triclinic Al5B20C2N23 (P1), far configuration / r2SCAN meta-GGA (remark: doubtful: the moment doesn't fit the electron count, so bands are partly filled on this k-mesh) / total spin moment ms of the cell 1.052 μB / max. atomic spin moment ms 0.317 μB
MgZr3C2 (P63/mmc), N substituting for C, 1 in 12 / r2SCAN meta-GGA / substitution energy E_sub -1.9 eV